Compound & Theory & Remark & Electron injection barrier [eV] & Hole injection barrier [eV] \\
\hline
C40 NbGe2(10-10)/triclinic HfZrO4(101) [baddeleyite (-101)] contact & r²SCAN+rVV10 with HSE06 band edges & this method failed a lab check: a barrier's change between two metals on one substrate & 1.39 & 3.98 \\
1L-HfSe2 supported on MoSi2(110) & r²SCAN+rVV10 with HSE06 band edges & this method failed a lab check: a barrier's change between two contacts, against spectra & 0.221 & 0.915 \\
Cmcm ZrTe5(010) on Pmn21 Ag3PSe4(010) & r²SCAN+rVV10 with HSE06 band edges & this method failed a lab check: a barrier's change between two metals on one substrate & 0.225 & 1.10 \\
I4/mmm WSi2(110) on I4/mmm La2O2Te(103), fit 3 & r²SCAN+rVV10 with HSE06 band edges & this method failed a lab check: a barrier's change between two metals on one substrate & 1.21 & 1.41 \\